r²SCAN run on Ca2Au2Zn [Immm] finished: quadrupole coupling size (Au) = 326 MHz, highest NQR line (Au) = 167 MHz
r²SCAN run on TiIrAu [C2/m] finished: quadrupole coupling size (Ir) = 302 MHz, highest NQR line (Ir) = 151 MHz, field gradient Vzz (Au) = 9.25 ×10²¹ V/m², field gradient's asymmetry (Au) = 0.77, quadrupole coupling size (Au) = 122 MHz, highest NQR line (Au) = 66.9 MHz
r²SCAN run on GaIrNb₂ [#47] finished: quadrupole coupling size (Ir) = 287 MHz, highest NQR line (Ir) = 145 MHz
r²SCAN run on PdHgNa₂F₈ [#10] finished: quadrupole coupling size (Hg) = 405 MHz, highest NQR line (Hg) = 219 MHz
r²SCAN run on InAuSr [#187] finished: quadrupole coupling size (Au) = 479 MHz, highest NQR line (Au) = 240 MHz
r²SCAN run on In₃Au₂Ca₂ [#12] finished: quadrupole coupling size (Au) = 91.1 MHz, highest NQR line (Au) = 52.4 MHz
r²SCAN+rVV10 run on AuPd₂Te₄ [#12] finished: quadrupole coupling size (Au) = 80.6 MHz, highest NQR line (Au) = 43.9 MHz
r²SCAN+U run on Rb2NaNiF6 [I4/mmm] finished: quadrupole coupling size (Na) = 2.24 MHz, highest NQR line (Na) = 1.12 MHz, field gradient Vzz (Ni) = -14.3 ×10²¹ V/m², quadrupole coupling size (Ni) = 56.1 MHz, highest NQR line (Ni) = 28.0 MHz
r²SCAN run on AuAg₃Pt₃ [#176] finished: quadrupole coupling size (Au) = 101 MHz, highest NQR line (Au) = 50.5 MHz
r²SCAN run on PdAuZn4 [C2/m] finished: quadrupole coupling size (Au) = 57.9 MHz, highest NQR line (Au) = 32.2 MHz
r²SCAN run on InZnBa₃ [#14] finished: quadrupole coupling size (In) = 107 MHz, highest NQR line (In) = 16.3 MHz
r²SCAN run on Zn₄AuCu₄ [#139] finished: quadrupole coupling size (Au) = 43.4 MHz, highest NQR line (Au) = 21.7 MHz
r²SCAN+U run on OsPaCrO₆ [#163] finished: quadrupole coupling size (Os) = 611 MHz, highest NQR line (Os) = 327 MHz
r²SCAN run on Zn₄AuCu [#12] finished: quadrupole coupling size (Au) = 40.4 MHz, highest NQR line (Au) = 21.6 MHz
r²SCAN+rVV10 run on CsAu2PSe4 [I222] finished: quadrupole coupling size (Au) = 558 MHz, highest NQR line (Au) = 283 MHz
r²SCAN+rVV10 run on RuHg₂RbBr₈ [#2] finished: quadrupole coupling size (Hg) = 277 MHz, highest NQR line (Hg) = 150 MHz
r²SCAN run on manganese hexacyanoosmate(II) [#162] finished: quadrupole coupling size (Os) = 192 MHz, highest NQR line (Os) = 95.9 MHz, field gradient Vzz (C) = -6.89 ×10²¹ V/m², field gradient's asymmetry (C) = 0.15
r²SCAN+rVV10 run on Au₂KAsS₄ [#23] finished: quadrupole coupling size (Au) = 613 MHz, highest NQR line (Au) = 308 MHz
r²SCAN+U+rVV10 run on Au₂CoF₈ [#12] finished: quadrupole coupling size (Au) = 337 MHz, highest NQR line (Au) = 171 MHz
r²SCAN run on LaMg5Ir2 [Immm] finished: quadrupole coupling size (Ir) = 217 MHz, highest NQR line (Ir) = 109 MHz
r²SCAN+rVV10 run on AuRbBr₆ [#2] finished: quadrupole coupling size (Au) = 76.1 MHz, highest NQR line (Au) = 43.6 MHz
r²SCAN run on CaAu2S2 [I41/amd] finished: quadrupole coupling size (Au) = 610 MHz, highest NQR line (Au) = 312 MHz
r²SCAN+rVV10 run on CaAs [#194] finished: quadrupole coupling size (As) = 250 MHz, highest NQR line (As) = 125 MHz
r²SCAN run on Nb14RuIr [Cmmm] finished: quadrupole coupling size (Ir) = 394 MHz, highest NQR line (Ir) = 202 MHz